DFT results

DFT-PBEsol predicts that a (1 0 0) slab of Al₅P₂AsSb₂ (Imm2, no. 44) (d_slab = 8.2 Å) has a surface energy of 0.73 J/m².
DFT-PBEsol predicts that TaNbMnB₄ (Imm2, no. 44) has a lattice constant a of 3.055 Å, a lattice constant b of 3.198 Å and a lattice constant c of 13.60 Å.
DFT-r2SCAN predicts that lead on the aluminum site (site 2 of 2) in Ga₃AlAs₄ (R3m, no. 160) (1 in every 6 substituted) has a substitution energy of 2.31 eV.
v2-sregTM gives silver on the copper site in PtCuTe₄ (P2/m, no. 10) (1 in every 8 substituted) a density of states within about 0.4 eV of the Fermi level of 0.487 states/eV per atom.
DFT-r2SCAN gives a (1 1 0) slab of MgHfZn₂ (Fm-3m, no. 225) (d_slab = 4.6 Å) a work function of 3.86 eV.
DFT-HSE06 gives Ba3Rh (Cmcm) a density of states within about 0.2 eV of the Fermi level of 0.790 states/eV per atom.
DFT-PBEsol predicts that K₅Li₃O₄ (P-43m, no. 215) has a formation energy of -1.06 eV per atom.
r2SCAN+SOC gives aluminum on the gallium site (4-fold site) in BaAu₂Ga₂ (P4/nmm, no. 129) (1 in every 16 substituted) (remark: doubtful: it includes the strain energy of another functional's geometry) a substitution energy of -0.06 eV.
r2SCAN+rVV10 predicts that a neutral nickel-on-iridium antisite (8-fold site) in Ir₂PtNiAl₄ (P4mm, no. 99) (supercell size: 32 atoms, reference: pure elements) has a formation energy of 0.84 eV.
HISS gives Ge substituting for V (site 1 of 2) in monoclinic InVO4 (C2/m) (1 in 4) a calculated widest gap near the Fermi level of 3.268 eV, a calculated gap between filled and empty levels of 1.953 eV, a net spin moment of the cell of 1 μB and a largest spin moment on one atom of 0.452 μB.
PBEsol+DMFT gives lead on the lithium site in LiMnO₂ (Fddd, no. 70) (1 in every 8 substituted) a largest lasting moment of a d shell in the paramagnet of 4.824 μB and a largest instantaneous moment of a d shell of 4.842 μB.
r2SCAN+D3(BJ)-ATM gives Cd substituting for In (next to 4 As) in In2Ga5P2As5 (P1) (1 in 4) (remark: doubtful) a substitution energy of 0.88 eV.